Q: What does HSE06 give for a Ge atom (bonded to 3 Si at 2.41 to 2.65 Å and 1 Ge at 2.45 Å; 2.1 Å from the defect's centre; 0.9 Å into the Si0.5Ge0.5 from the interface) at a Ge vacancy (charge -2; 2.1 Å into the Si0.5Ge0.5 from the interface) in a stack of coherent epitaxial Si0.5Ge0.5 film on Si(001) (remark: one small model of the interface)?
A: The ground-state Ge partial charge from intrinsic atomic orbitals is -0.15 e.